We ran HSE06 on r2SCAN geometries on an O atom (bonded to 1 In, 1 Ga and 1 Zn at 1.86 to 2.09 Å) in amorphous InGaZnO$_{4}$ quenched at 270 K/ps (quenched structure 2, no defects) (remark: such values missed their lab check; a learned potential made the glass) and found that its oxygen-17 quadrupolar coupling C_Q is 5.34 MHz.
We ran HSE06 on r2SCAN geometries on an O atom (bonded to 1 In and 2 Ga; 3.11 Å from the defect) at interstitial H (charge -1; as H on metal; nearest metals In at 1.9 Å, In at 2.3 Å, In at 2.7 Å, In at 3.2 Å and Ga at 3.4 Å) in amorphous oxide of In and Ga in the atomic ratio 1:1 (remark: such values missed their lab check; a learned potential made the glass; usually not the lowest form at this charge) and found that its oxygen-17 quadrupolar coupling C_Q is 6.60 MHz.
When an O atom (bonded to 2 In and 1 Ga; 3.40 Å from the defect) at an O vacancy (charge 0; the missing O was bonded to 2 In and 2 Zn; nearest metals Zn at 1.7 Å, In at 1.7 Å, In at 2.3 Å, Zn at 3.0 Å and Ga at 3.5 Å) in amorphous In-Ga-Zn oxide (In:Ga:Zn = 1:1:2) is calculated with LAK on r2SCAN geometries (remark: such values missed their lab check; a learned potential made the glass; the structure isn't a minimum in HSE06), the oxygen-17 quadrupolar coupling C_Q is 3.06 MHz.